Simulation summary

Within r2SCAN meta-GGA, Ca3Ga2N4 (No. 15) (at 600 K) is found to have a lattice thermal conductivity κL of an individual 100 nm crystallite along the a axis of 2.0 W m-1 K-1, a κL along b in a single 100 nm grain of 2.1 W m-1 K-1 and a grain-interior phonon thermal conductivity parallel to c at 100 nm grain size of 2.4 W m-1 K-1.
In2SnO5 (No. 63) (at 300 K) was studied in r2SCAN meta-GGA, where its lattice thermal conductivity κL of an individual 100 nm crystallite along the a axis equals 5.4 W m-1 K-1, its κL along b in a single 100 nm grain equals 3.9 W m-1 K-1 and its grain-interior phonon thermal conductivity parallel to c at 100 nm grain size equals 6.5 W m-1 K-1.